Calculations on CdGaFe₆ (P4/mmm) with r²SCAN yield a mean density of states in a window of roughly ±0.2 eV centred on EF of 0.633 states/eV per atom, a spin polarisation of the electronic states near the Fermi level of -55.56 % and a maximum site-projected spin moment of 2.790 μ_B.

Calculations on GaScHf₆N (P3m1) with r²SCAN+SOC yield a mean density of states in a window of roughly ±0.2 eV centred on EF of 0.820 states/eV per atom.